formula & space group & system & theory & remark & result \\
\hline
Rh(111) surface carrying 4.0 adsorbed bromine atoms per nm², with no termination before adsorption & - & removal of one surface atom as RhBr3(g), periodic surface cell, 0.75 nm² in area & r²SCAN+rVV10 & not checked against measurements; an upper bound; its electronic state is in doubt; r2SCAN+rVV10's magnetism here may be an artefact & removal energy (at the easiest site found, with any ligands taken from the surface) 8.92 eV \\
SiO$_{2}$ glass with six Si atoms per OH group (represented by Si$_{36}$O$_{75}$H$_{6}$) & - & reaction Si-O + HBr → Si-Br + H-O of one molecule with one Si-O bond, one typical site, d(Si–O) = 1.61 Å, ∠Si–O–Si = 156°, attacked Si coordination 4 O, leaving O coordination 2 Si, molecule not yet present & r²SCAN+rVV10 & the glass is a bond-switching model & Bader charge of the attacked Si 3.27 e; Bader charge of the leaving O -1.63 e \\
amorphous phase of In-Ga-Zn-O with 4:2:3 cation stoichiometry & - & O atom (bonded to 2 In and 2 Ga; 2.76 Å from the defect) at an O vacancy with one H 2.8 Å away (charge -1; as H on metal; the missing O was bonded to 3 In; the metals nearest to the vacant site are In at 1.9 Å, In at 2.0 Å, In at 2.5 Å, In at 3.1 Å and In at 3.2 Å) & r2SCAN meta-GGA & not checked against measurements; a learned potential made the glass; metals trap two of the electrons, and in HSE06 such forms are almost never as stable as charge +1; without the cell's charged background, about 0.2 eV higher per unit of positive charge; with the core hole its sign may differ & initial-state O 1s binding-energy shift (relative to its element's mean in the defect-free film) -0.36 eV; initial-state O 1s binding-energy shift (relative to the same atom without the defect) -0.27 eV \\
Ge dangling bond with two Ge and one O back bonds near the Ge(001)/Al$_{2}$O$_{3}$ interface & - & 0.9 Å into the Ge from interface 1, the upper (001) face of Ge against Al2O3, total charge 0, reaction: Ge• + HCl → Ge-Cl + H & r²SCAN+rVV10 & one path at one site in one model; not checked against measurements & reaction energy from separated reactants to separated products 0.96 eV \\
S on C's site near the interface of SiO2 on the polar faces of 4H-SiC & - & 1.2 Å into the 4H-SiC from interface 1, the Si face, (0001), of 4H-SiC against SiO2, at a site bonded to 4 Si & r2SCAN meta-GGA & one site in one model; the same calculation in HSE06 missed its lab check & transition level above valence band of 4H-SiC (+2/0) 2.12 eV \\
H diffusion along the Σ3 (110) twist grain boundary in bcc Mo & - & - & RPBE & the same calculation in r2SCAN missed its lab check & migration barrier of the interstitial H (along [1-12]) 0.41 eV; migration barrier of the interstitial H (along [1-1-1]) 0.42 eV \\
δ-ZnCl2(100) & - & ligand transfer Cl* + Sn(acac)2 → acac* + SnCl(acac), which hands acac to a top Zn atom (originally bonded to 4 Cl), 1.82 nm² cell & HSE06-D3(BJ)//r²SCAN+rVV10 & not checked against measurements; the product has a lower form & reaction energy (from the separated reactants to the separated products) 0.33 eV \\
MgZn$_{3}$Se$_{4}$ & P-43m, no. 215 & platinum atom occupying a magnesium lattice site, ordered alloy & HSE06 hybrid DFT & - & emission width at 300 K (hole capture at charge -1) 0.32 eV \\
NbSi$_{2}$ & P6$_{2}$22, no. 180 & vanadium atom occupying a niobium lattice site, chemical potentials bounded by the elemental phases or spontaneous vacancy formation, competing compounds not considered & optB86b-vdW on r²SCAN geometries & not checked against measurements & solution energy (Nb-rich, V from bulk V) 0.48 eV; solution energy (Si-rich, V from bulk V) -1.11 eV \\
amorphous Al$_{2}$O$_{3}$ bearing 7.2 OH groups per square nanometer & - & C atom (in C12H33N4Zr; bonded to 3 H and C; C-C 1.52 Å; one of 3 alike) of reacted Zr(NEtMe)4 (turned into C12H33N4Zr (with H from the slab, on O)), adsorption density 0.45 nm⁻² & HSE06 ΔSCF on r²SCAN+rVV10 geometries & its lab check passed, but had no case like this; one small patch, and a learned potential made the glass; the surface is metastable, as it has a lower form; other products may be lower & core-level C 1s binding energy (from the vacuum level of the adsorbate-free surface, calibrated to one measured line) 290.27 eV \\
rutile GeO$_{2}$ & - & rhodium atom occupying a germanium lattice site, M$_{tot}$ = 1 μ_B at q = 0, M$_{tot}$ = 0 μ_B at q = -1 & DD-r²SCAN & - & transition level above valence band (0/-1) 2.41 eV; transition level below conduction band (0/-1) 2.59 eV \\
transition state in the aqueous oxidation of the Si-Si bond of SiH2(SiH3)-SiH3 (a cluster model of silicon) by H2O2 with HCl & - & 3 further explicit waters, etchant at 1 mol/L, its parts already together, one-step oxidation; at this point: 2 Si-O bonds form, Si-Si breaks, O-O breaks and 2 H transfers & ωB97M-V/SMD//B3LYP-D4 & - & Si-Si Wiberg bond order (bond to the leaving group) 0.82; intrinsic atomic orbital charge on the central Si 0.17 e; intrinsic atomic orbital charge on the leaving Si 0.57 e; Si-O Wiberg bond order (forming bond) 0.12 \\
HfZrO$_{4}$ & Pc, no. 7 & tungsten atom occupying a hafnium lattice site next to an interstitial hydrogen atom, total magnetization (μB): 2 for q = -1, 1 for q = -2, metastable minimum for q = -2 & r2SCAN meta-GGA & - & mass-weighted displacement ΔQ between the charge states (-1/-2) 4.92 amu^½ Å; largest displacement of an atom between the charge states (-1/-2) 0.23 Å \\
2H-AlN & - & zirconium atom occupying an aluminum lattice site, charge 0, spin 1/2, about Cs symmetry, nucleus: Al with 4 N at 1.85 to 1.90 Å, 3.25 Å from the atom with the most spin, mean of 2 alike & PBEsol on HSE06 geometries & the isotropic part lacks core polarization & isotropic ²⁷Al hyperfine coupling a 6.28 MHz; axial ²⁷Al hyperfine coupling b (A∥ = a + 2b) 0.83 MHz \\
amorphous In-Ga-Zn oxide (In:Ga:Zn = 2:1:3) & - & mean spectrum of 8 random O atoms, defect-free, quenched sample 6, 1 eV broadening, energy scale calibrated to ZnO's measured peak & r²SCAN with half a core hole & not checked against measurements; a learned potential made the glass & peak cross-section of the O K-edge absorption (1st of 2 peaks) 0.92 Mb; peak cross-section of the O K-edge absorption (2nd of 2 peaks) 0.97 Mb \\
monoclinic HfO$_{2}$ & - & tin atom occupying a hafnium lattice site next to an interstitial lithium atom, M$_{tot}$ = 0 μ_B at q = +1, M$_{tot}$ = 1 μ_B at q = 0 & r2SCAN meta-GGA & one charge is never the lowest (negative U); this method missed its lab check & transition level above valence band (+1/0) 3.78 eV; transition level below conduction band (+1/0) 0.81 eV \\